Q: What does PBE0-D3(BJ) give for the gas-phase reaction As(NMe2)3 + HF → AsF(NMe2)2 + HNMe2?
A: The magnitude of the imaginary frequency at the transition state is 119 cm^-1, the R_TS(F-H) for bond breaking is 1.485 Å, the R_TS(As-N) for bond breaking is 2.061 Å, the interatomic distance between nitrogen and hydrogen in the transition state, for the bond that forms is 1.067 Å and the interatomic distance between arsenic and fluorine in the transition state, for the bond that forms is 2.304 Å.

Q: What does PBE0-D3(BJ) give for the gas-phase reaction Si(vinyl)4 → SiH(vinyl)3 + C2H2?
A: The magnitude of the imaginary frequency at the transition state is 756 cm^-1, the R_TS(C-H) for bond breaking is 1.461 Å, the R_TS(Si-C) for bond breaking is 2.414 Å and the interatomic distance between silicon and hydrogen in the transition state, for the bond that forms is 1.578 Å.